First-principles data

When Tl$_5$Sb$_{10}$As$_3$S$_{22}$ (P1, triclinic) is calculated with r²SCAN+rVV10, the shear elastic modulus is 13 GPa and the elastic modulus (E) is 33 GPa.

When Y$_2$Mg$_3$In$_3$ (Pmmm, orthorhombic) is calculated with DFT-r2SCAN, the shear elastic modulus is 38 GPa and the elastic modulus (E) is 92 GPa.

When defect chalcopyrite zinc gallium telluride (I-4, tetragonal) is calculated with r²SCAN+rVV10, the shear elastic modulus is 23 GPa and the elastic modulus (E) is 58 GPa.

We ran DFT-r2SCAN on Hf2TiO6 (C2/c) and found that its shear elastic modulus is 70 GPa and its elastic modulus (E) is 174 GPa.

When seligmannite (PbCuAsS$_3$) is calculated with DFT-r2SCAN, the shear elastic modulus is 17 GPa and the elastic modulus (E) is 43 GPa.

We ran DFT-r2SCAN on Ti$_4$S (P2/c, monoclinic) and found that its shear elastic modulus is 51 GPa and its elastic modulus (E) is 134 GPa.

We ran r²SCAN+rVV10 on Nb$_3$C$_2$ (C2/m, monoclinic) and found that its shear elastic modulus is 127 GPa and its elastic modulus (E) is 322 GPa.

We ran DFT-PBEsol on TaNi$_5$Zn$_2$ (I4/mmm, tetragonal) and found that its shear elastic modulus is 95 GPa and its elastic modulus (E) is 247 GPa.

When Ca$_4$Mg$_3$In (R-3m, rhombohedral) is calculated with DFT-r2SCAN, the shear elastic modulus is 17 GPa and the elastic modulus (E) is 42 GPa.

When Ho$_3$Rh$_2$In$_4$ (P-6, hexagonal) is calculated with r²SCAN+rVV10, the shear elastic modulus is 37 GPa and the elastic modulus (E) is 98 GPa.

When Mn6CoRu (Cmmm) is calculated with DFT-r2SCAN, the shear elastic modulus is 76 GPa and the elastic modulus (E) is 187 GPa.

When CuCoBr$_4$ (P2/m, monoclinic) is calculated with DFT-r2SCAN, the shear elastic modulus is 8 GPa and the elastic modulus (E) is 21 GPa.

We ran r²SCAN+rVV10 on Ba$_8$Bi$_4$O$_3$ (C2, monoclinic) and found that its shear elastic modulus is 15 GPa and its elastic modulus (E) is 39 GPa.

When ruarsite (RuAsS) (P21/c) is calculated with DFT-r2SCAN, the shear elastic modulus is 115 GPa and the elastic modulus (E) is 280 GPa.

We ran DFT-r2SCAN on Ta2Fe3Ga (P63/mmc) and found that its shear elastic modulus is 106 GPa and its elastic modulus (E) is 267 GPa.

When OsSb$_4$ (C2/m, monoclinic) is calculated with DFT-r2SCAN, the shear elastic modulus is 55 GPa and the elastic modulus (E) is 136 GPa.

We ran DFT-PBEsol on La$_4$Ti$_3$O$_{12}$ (R-3, rhombohedral) and found that its shear elastic modulus is 77 GPa and its elastic modulus (E) is 200 GPa.

When olivine-type CaYGaO$_4$ (Pnma, orthorhombic) is calculated with DFT-r2SCAN, the shear elastic modulus is 60 GPa and the elastic modulus (E) is 156 GPa.

We ran DFT-r2SCAN on Y$_4$ThN$_5$ (I4/m, tetragonal) and found that its shear elastic modulus is 114 GPa and its elastic modulus (E) is 280 GPa.

When distrontium rhodate (I4$_1$/acd, tetragonal) is calculated with DFT-r2SCAN, the shear elastic modulus is 59 GPa and the elastic modulus (E) is 153 GPa.

When SmAuGa (Pnma) is calculated with DFT-r2SCAN, the shear elastic modulus is 48 GPa and the elastic modulus (E) is 123 GPa.

When Ba$_3$Zn$_2$Sb$_4$ (C2/m, monoclinic) is calculated with DFT-r2SCAN, the shear elastic modulus is 21 GPa and the elastic modulus (E) is 52 GPa.

When Ti$_4$TaC$_4$ (I4/m, tetragonal) is calculated with r²SCAN+rVV10, the shear elastic modulus is 163 GPa and the elastic modulus (E) is 396 GPa.

When Na2Ba3(CN2)4 (P21/c) is calculated with r²SCAN+rVV10, the shear elastic modulus is 22 GPa and the elastic modulus (E) is 59 GPa.

When SbTe3 (P4/mmm) is calculated with r²SCAN+rVV10, the shear elastic modulus is 11 GPa and the elastic modulus (E) is 30 GPa.

When lanthanum oxytelluride (I4/mmm, tetragonal) is calculated with DFT-r2SCAN, the shear elastic modulus is 36 GPa and the elastic modulus (E) is 92 GPa.

When SrNi$_3$Ge$_2$ (P6$_3$/mmc, hexagonal) is calculated with DFT-r2SCAN, the shear elastic modulus is 39 GPa and the elastic modulus (E) is 104 GPa.

We ran DFT-r2SCAN on Cr3MnAl2 (P4/mmm) and found that its shear elastic modulus is 96 GPa and its elastic modulus (E) is 215 GPa.

We ran DFT-r2SCAN on NaCaNdF$_6$ (P3, trigonal) and found that its shear elastic modulus is 44 GPa and its elastic modulus (E) is 113 GPa.

We ran DFT-r2SCAN on Y3Si6N11 (P4bm) and found that its shear elastic modulus is 102 GPa and its elastic modulus (E) is 251 GPa.

When CuMnCl3 (R-3) is calculated with r²SCAN+U+rVV10, the shear elastic modulus is 13 GPa and the elastic modulus (E) is 33 GPa.

We ran DFT-r2SCAN on tungstia (P2$_1$/c, monoclinic) and found that its shear elastic modulus is 48 GPa and its elastic modulus (E) is 108 GPa.